Formula	Symmetry	Case	Functional	Calculated electronic gap between occupied and empty levels [eV]
moissanite-6H (silicon carbide)	-	P incorporated on the Si sublattice (site 3 of 3), 16.7% P-doped	DFT (PBEsol)	0.000
Na2CdSn	P63/mmc	-	DFT (PBE)	0.000
rhombohedral germanium telluride	-	Sb incorporated on the Te sublattice, 1 of 16 replaced	DFT (PBE)	0.000
GaAlBAs$_3$	P3m1, No. 156	Hg incorporated on the Ga sublattice (site 1 of 2), 1 of 6 replaced	DFT (PBE)	0.000